Simulation summary

formula; space group; method; fully spin-polarised energy range at the top of the valence band [eV]; CBM offset between the two spin channels [eV]
Sr6Ni5O15; R32; r²SCAN+U; 0.10; 0.01